First-principles data

## 4H-silicon carbide, Ge_{Si}-Mg_{Si} pair, on the hexagonal site of Si and the quasi-cubic site of Si, net spin 2 μB at charge 0 and 1 μB at charge -1
DD-r2SCAN results
remark: the pair isn't bound at some charges; the carrier changes its orbital on the way; such barriers missed their lab check, and real ones can be far lower
Marcus capture barrier (hole capture at charge -1): 0.18 eV

## GaAs (gallium arsenide), W_{i}, net spin 3 μB at charge +3 and 2 μB at charge +2
HSE results
remark: such barriers missed their lab check, and real ones can be far lower
Marcus capture barrier (electron capture at charge +3): 2.09 eV
classical capture barrier from the configuration-coordinate curves (hole capture at charge +2): 0.03 eV
Marcus capture barrier (hole capture at charge +2): 0.03 eV